Computed values

Crystal; Space group; Case; Theory; Remark; Result
YTeF; P63mc; on the lattice of YSeF; r2SCAN; -; "mean nearest-neighbour distance 2.503 Å; average of the 10 shortest interatomic distances from the Te site 3.085 Å"
CaPb2AsBr2Cl; P4/mmm; on the lattice of Pb2CaSbBr2Cl; r2SCAN; -; "mean nearest-neighbour distance 3.089 Å; average of the 6 shortest interatomic distances from the As site 3.108 Å"
MgAs2O6; C2/m; -; r2SCAN; doubtful: two programs disagree under PBEsol; mean nearest-neighbour distance 1.719 Å
BaCN2; R-3m; +1% biaxial strain in the (0001) plane, other dimensions held; HSE06; -; "mean nearest-neighbour distance 1.631 Å; distance from carbon to the closest atom in its first coordination shell 1.231 Å; longest C bond length in the first coordination shell 1.231 Å"
AuInSe2; R3m; on the lattice of TlInSe2; r2SCAN; doubtful; "mean nearest-neighbour distance 2.620 Å; average of the 6 shortest interatomic distances from the Au site 3.202 Å"
Al2CuNiRu; I4mm; +2.4% uniaxial strain along [110], other dimensions held; r2SCAN; -; "mean nearest-neighbour distance 2.513 Å; distance from nickel to the closest atom in its first coordination shell 2.493 Å; longest Ni bond length in the first coordination shell 2.995 Å"
Bi2GaIn; Pmm2; on the lattice of InGaSb2; PBEsol; -; "mean nearest-neighbour distance 3.005 Å; average of the 6 shortest interatomic distances from the Bi site 3.048 Å"
HfBi2MgO6; R3; +4.5% shear strain between [11-20] and [0001]; HSE06; -; "mean nearest-neighbour distance 2.068 Å; distance from oxygen to the closest atom in its first coordination shell 2.014 Å; longest O bond length in the first coordination shell 2.704 Å"
CuAgMnSiTe4; I-4; on the lattice of CuAgHgSiTe4; HSE06; -; "mean nearest-neighbour distance 2.618 Å; average of the 4 shortest interatomic distances from the Mn site 2.818 Å"
CaMgSi2Al; I-4m2; on the lattice of CaMgGa2Al; r2SCAN; -; "mean nearest-neighbour distance 2.723 Å; average of the 5 shortest interatomic distances from the Si site 2.636 Å"
Ga6P2As3Sb; P-4m2; on the lattice of In6P2As3Sb; r2SCAN; -; "mean nearest-neighbour distance 2.630 Å; average of the 4 shortest interatomic distances from the Ga site 2.649 Å"
ZnCdSeTe; Pmm2; +3% biaxial strain in the (001) plane, other dimensions held; r2SCAN; -; "mean nearest-neighbour distance 2.637 Å; distance from cadmium to the closest atom in its first coordination shell 2.718 Å; longest Cd bond length in the first coordination shell 2.850 Å"
ZnIn; I4_1/amd; on the lattice of InSn; r2SCAN; -; "mean nearest-neighbour distance 3.313 Å; average of the 12 shortest interatomic distances from the Zn site 3.367 Å"
Zn3CdS2Se2; Amm2; on the lattice of MgZn3S2Se2; r2SCAN; -; "mean nearest-neighbour distance 2.384 Å; average of the 4 shortest interatomic distances from the Cd site 2.530 Å"
Sn4Se3Te; Cmmm; on the lattice of Pb4Se3Te; r2SCAN; -; "mean nearest-neighbour distance 3.103 Å; average of the 6 shortest interatomic distances from the Sn site 3.135 Å"
Cu2BaGeSe4; I222; +1.5% biaxial strain in the (001) plane, other dimensions held; r2SCAN; -; "mean nearest-neighbour distance 2.458 Å; distance from germanium to the closest atom in its first coordination shell 2.389 Å; longest Ge bond length in the first coordination shell 2.389 Å"
In3Ga3P4Sb2; P3m1; +3% shear strain between [11-20] and [1-100]; r2SCAN; -; "mean nearest-neighbour distance 2.490 Å; distance from gallium to the closest atom in its first coordination shell 2.357 Å; longest Ga bond length in the first coordination shell 2.654 Å"
AgBa2Sb; Fm-3m; on the lattice of Ca2AgSb; r2SCAN; -; "mean nearest-neighbour distance 3.264 Å; average of the 8 shortest interatomic distances from the Ba site 3.264 Å"
Al6Co4NbTa; I4/mmm; on the lattice of TaNbRh4Al6; r2SCAN; -; "mean nearest-neighbour distance 2.583 Å; average of the 8 shortest interatomic distances from the Co site 2.522 Å"
L12 TiPd3; Pm-3m; +3% uniaxial strain along [111], other dimensions held; r2SCAN; -; "mean nearest-neighbour distance 2.753 Å; distance from titanium to the closest atom in its first coordination shell 2.753 Å; longest Ti bond length in the first coordination shell 2.808 Å"
Mo3VN4; P-6m2; +2.4% shear strain between [0001] and [1-100]; r2SCAN; -; "mean nearest-neighbour distance 2.096 Å; distance from molybdenum to the closest atom in its first coordination shell 2.100 Å; longest Mo bond length in the first coordination shell 2.260 Å"
Zn2Cd2Se3Te; Pm; +2.25% shear strain between [001] and [010]; HSE06; -; "mean nearest-neighbour distance 2.538 Å; distance from zinc to the closest atom in its first coordination shell 2.466 Å; longest Zn bond length in the first coordination shell 2.688 Å"
GaSeF; C2/m; -; r²SCAN+D3(BJ); doubtful; "mean nearest-neighbour distance 2.023 Å; unit-cell parameter a 12.57 Å; average distance from the Ga site to its first coordination shell 1.811 Å"
LiPt4Cd3; I4/mmm; on the lattice of Cd3Pt4In; r2SCAN; -; "mean nearest-neighbour distance 2.842 Å; average of the 12 shortest interatomic distances from the Li site 2.885 Å"